With r2SCAN, we obtain for cubic cesium perchlorate a calculated least direct gap of 6.31 eV. Calculations on CuAlP4 (P43) with HSE06 yield a calculated least direct gap of 1.81 eV. With r2SCAN, we obtain for Na3AlF6 (P21/c) a calculated least direct gap of 8.04 eV. With HSE06, we obtain for K4CdBi2 (R-3m) a calculated least direct gap of 0.95 eV. With HSE06, we obtain for K2PtCl6-type rubidium hexachlorotellurate a calculated least direct gap of 3.43 eV. With HSE06, we obtain for potassium pentafluorodistannate(II) (P-1) a calculated least direct gap of 4.24 eV. Calculations on CsLi2Cl3 (I4/mmm) with HSE06 yield a calculated least direct gap of 7.06 eV. With HSE06, we obtain for LiPb2InS4 (C2/m) a calculated least direct gap of 1.69 eV. With HSE06, we obtain for platinum diselenide (R-3m) a calculated least direct gap of 1.65 eV. Calculations on Lu2AgCuSe4 (Pmn21) with HSE06 yield a calculated least direct gap of 2.54 eV. Calculations on BiAlO3 (Cm) with r2SCAN yield a calculated least direct gap of 3.15 eV. With HSE06, we obtain for AgMgVO4 (Cmcm) a calculated least direct gap of 3.86 eV. Calculations on MgBe2N2 (P-3m1) with HSE06 yield a calculated least direct gap of 6.56 eV. Calculations on sodium bismuth fluoride (P3) with HSE06 yield a calculated least direct gap of 6.68 eV. Calculations on Cs2LiCoBr6 (P-3m1) with r²SCAN+rVV10 yield a calculated least direct gap of 1.67 eV. With HSE06, we obtain for Ge3Se2Br2 (P21) a calculated least direct gap of 1.50 eV.